compound & space group & case & theory & remark & energy of formation [eV per atom] \\
\hline
CuIrSnSe$_{4}$ & #74 & - & r2SCAN & - & -0.4 \\
Au$_{3}$Ni$_{5}$ & #119 & FM ordering & r2SCAN+rVV10 & - & 0.1 \\
Sr$_{3}$SiS & #221 & - & MS2 & - & -0.8 \\
Ag$_{2}$NiCu$_{2}$Al$_{5}$ & #8 & - & PBEsol & - & -0.2 \\
La$_{4}$Ni$_{8}$AgPdSb$_{6}$ & #121 & - & SevenNet-0 (machine-learned potential) & - & -0.6 \\
TaW$_{5}$Ti & #42 & - & HSE06 & - & 0.0 \\
Ba$_{3}$SnO$_{4}$ & #38 & - & HSE06 & - & -2.3 \\
TaTiSi$_{2}$ & #166 & - & PET-MAD-S 1.6 (machine-learned potential) & - & -0.3 \\
BaSrCu2Si2 & P-6m2 & - & PET-OMAD-S (machine-learned potential) & - & -0.3 \\
TaTiW$_{2}$ & #131 & - & optB86b-vdW & doubtful: it includes the strain energy of another functional's geometry & 0.0 \\
As$_{8}$S$_{9}$ & #166 & - & r2SCAN+D3(BJ) & - & -0.1 \\
SnHg$_{2}$ZnTe$_{4}$ & #160 & - & PBEsol & - & -0.2 \\
MoRu3NiSi7 & Pmm2 & - & optPBE-vdW & - & -0.2 \\
C16H8F2N2S2 & P21/c & - & rVV10 & - & -0.2 \\
SnGeSi4 & P3m1 & - & AM05 & doubtful: it includes the strain energy of another functional's geometry & 0.1 \\
Cd$_{6}$SSe$_{2}$Te$_{3}$ & #6 & - & PBEsol & - & -0.5 \\
RuZrNbN2 & R3m & - & RPA@PBEsol & doubtful: it includes the strain energy of another functional's geometry & -0.8 \\
FeIn$_{4}$ & #229 & - & HSE06 & - & 0.3 \\
Ba$_{7}$Bi$_{3}$O$_{2}$ & #139 & - & PBEsol & - & -1.5 \\
Ba$_{2}$MgSb$_{2}$ & #164 & - & PET-OMat-S (machine-learned potential) & - & -0.6 \\
Ni$_{6}$PtPd & #8 & - & MACE-MPA-0 (machine-learned potential) & - & 0.0 \\
BiRuF$_{6}$ & #148 & - & MS-PBEl & doubtful: it includes the strain energy of another functional's geometry & -1.8 \\
Sn$_{2}$TeO$_{5}$ & #114 & - & HSE06 & - & -1.0 \\
Ta4V5 & I4/mmm & - & LDA & doubtful: it includes the strain energy of another functional's geometry & 0.1 \\
SnGeO$_{3}$ & #63 & - & r2SCAN & - & -1.5 \\
LaRuFeSi$_{2}$ & #119 & - & AM05 & doubtful: it includes the strain energy of another functional's geometry & -0.8 \\
TaNbW2Si4C8 & Cm & - & PBEsol & - & 0.1 \\
InGa$_{3}$BAs$_{5}$ & #160 & - & vdW-DF-cx & doubtful: it includes the strain energy of another functional's geometry & -0.1 \\
HfZr$_{2}$C$_{2}$ & #71 & - & AM05 & doubtful: it includes the strain energy of another functional's geometry & -0.8 \\
Mg$_{2}$Lu$_{2}$O$_{5}$ & #194 & - & MACE-MPA-0 (machine-learned potential) & - & -3.2 \\
Ir$_{4}$Bi$_{4}$TeS$_{3}$ & #146 & - & r2SCAN & - & -0.3 \\
Fe3Al2Si & P-3m1 & - & r2SCAN & - & -0.2 \\